Simulation summary

r2SCAN with the RPA's correction gives a neutral vacant C site (VC) in HfTaC2 (R-3m, #166) a C vacancy formation energy with RPA correction of 1.39 eV.